DFT results

According to DFT-PBEsol, CrMoW (P3m1, #156) has an elastic constant C33 of 445.9 GPa, an elastic constant C44 of 145.8 GPa, a Poisson's ratio (Hill average) of 0.305, a longitudinal speed of sound in a polycrystal of 5.979 km/s, a transverse speed of sound in a polycrystal of 3.166 km/s and an elastic Debye temperature of 435.8 K.